Task: estimate the SevenNet-l3i5 (machine-learned potential) result for La2OSeS (space group Pmn21).
Answer: bulk modulus 60 GPa

Task: estimate the DFT (PBEsol) result for VAlC<sub>2</sub> (11-20) (space group R3m) (6.5-Å-thick slab).
Answer: average distance from each atom to its closest neighbor 1.862 Å, film thickness t from the outermost nuclear positions 5.035 Å and shortest interatomic contact 1.776 Å